First-principles data

Calculations on the removal of one surface atom as IrCl3(g) on clean Ir(111) surface after uptake of 11.8 Cl atoms/nm² (0.76 nm² cell) with RPBE//r2SCAN+rVV10 (remark: not checked against measurements; a rebuilt layer, which a real surface needn't reach; an upper bound) yield an energy required for removal at the least strongly held site found, any ligands being taken from the surface of 0.81 eV.
With rev-vdW-DF2//r2SCAN+rVV10, we obtain for the removal of one surface atom as SiCl2(g) on silicon (100) surface, initially bare with p(2×2) buckled dimers, after adsorption of 1.7 × 10¹⁴ HCl molecules/cm² (1.18 nm² cell) (remark: not checked against measurements; an upper bound) an energy required for removal at the least strongly held site found, any ligands being taken from the surface of 4.81 eV.
With r2SCAN+rVV10, we obtain for the removal of one surface atom as AlCl3(g) on initially bare α-Al2O3(0001), after replacing 2.9 O per nm² by 2 Cl each (1.37 nm² cell) (remark: not checked against measurements; an upper bound) an energy required for removal at the least strongly held site found, any ligands being taken from the surface of 5.14 eV.
With RPBE//r2SCAN+rVV10, we obtain for the removal of one surface atom as SiH(g) on O-modified H:Si0.5Ge0.5(100)-(2×1) (3.3 O adsorbed per nm², initially one H per dimer atom) (1.23 nm² cell) (remark: not checked against measurements; a rebuilt layer, which a real surface needn't reach; an upper bound; one random arrangement of the alloy) an energy required for removal at the least strongly held site found, any ligands being taken from the surface of 5.63 eV.